{"compound": "gaseous Y2(C2H12B2N)6 (C2H12B2N has SMILES [BH3-][N+]([BH3-])(C)C)", "system": "from the crystal with space group Pna21, 4 formula units per primitive cell", "method": "rev-vdW-DF2", "dipole moment [D]": 0.00, "mean Y-B bond length [Å]": 2.725}